Simulation summary

a dielectric-dependent hybrid + spin-orbit coupling run on KTa0.5Sb0.5O3/Sr0.5Pb0.5TiO3 on Sr0.5Pb0.5TiO3(001) finished: hole barrier from the first layer into the second = -1.64 eV, calculated first layer's gap = 5.40 eV, calculated second layer's gap = 2.64 eV
r2SCAN+rVV10 with HSE06 band edges run on monolayer MoSe2 on Y(10-10) (remark: the sheet didn't stay whole; this method failed a lab check: a barrier's change between two contacts, against spectra) finished: electron barrier = 0.818 eV, hole barrier = 0.987 eV
r2SCAN+rVV10 with HSE06 band edges run on trigonal CaMg2As2(10-11) covered by TiSi2(010) [Fddd], fit 2 (remark: this method failed a lab check: a barrier's change between two metals on one substrate) finished: electron barrier = 0.797 eV, hole barrier = 1.05 eV
r2SCAN+rVV10 run on Fm-3m LaMg3(110) on F-43m BeSe(110) (remark: this method failed a lab check: work of separation) finished: work of separation = 0.987 J/m²
r2SCAN+rVV10 with HSE06 band edges run on Fm-3m CaSe(100) on F-43m AlP(110) finished: valence offset (film less substrate) = 0.00162 eV, conduction offset (film less substrate) = 0.583 eV
r2SCAN+rVV10 with HSE06 band edges run on La(001) bonded to β-YF3-structured YF3(111) finished: electron barrier = 2.63 eV
r2SCAN+rVV10 run on tetragonal SrCu2O2(100) with an orthorhombic Ta3N5(110) overlayer finished: work of separation = 1.53 J/m², shortest distance across = 1.91 Å, interface dipole = 1.18 eV
r2SCAN+rVV10 run on cubic Cu3VS4(110) with a cubic TiPtSn(110) overlayer finished: work of separation = 1.63 J/m², shortest distance across = 2.29 Å, interface dipole = -1.14 eV
r2SCAN+rVV10 run on hexagonal BeO(0001)B with an ilmenite-type CaSnO3(0001) overlayer, fit 2 finished: work of separation = 2.03 J/m², shortest distance across = 1.59 Å, interface dipole = -2.30 eV
r2SCAN+rVV10 with HSE06 band edges run on grossite CaAl4O7(110)/rhombohedral KPrO2(10-14) heterojunction (remark: 4f levels left out) finished: valence offset (film less substrate) = -0.828 eV, conduction offset (film less substrate) = 0.0278 eV
r2SCAN+rVV10 run on NbC(100)–single-layer phosphorene interface finished: unrelaxed work of separation = 0.985 J/m², spacing = 2.91 Å, work function of the contact = 3.72 eV, change of vacuum level on adding the sheet = 0.523 eV
DFT (r2SCAN) run on IrRh7 (space group Fm-3m, No. 225) finished: density = 13.75 g/cm³, energy above competing phases = 3 meV/atom, cohesive energy = 5.66 eV/atom, states at Fermi level = 1.22 per eV per atom
r2SCAN+rVV10 run on Fm-3m Cu(100) on Cmc21 Gd3GaO6(110) finished: shortest distance across = 2.08 Å, interface dipole = 1.71 eV
r2SCAN+rVV10 run on epsilon1-Cu3Ge finished: density = 8.95 g/cm³, cohesive energy = 4.11 eV/atom, states at Fermi level = 0.259 per eV per atom
r2SCAN+rVV10 run on Ni(111) bonded to B-type pentoxide-structured Ta2O5(110) finished: spacing = 1.80 Å
r2SCAN+rVV10 run on cubic RbI(100) with a tetragonal Ti5Te4(110) overlayer, fit 2 (remark: this method failed a lab check: work of separation) finished: work of separation = 0.315 J/m²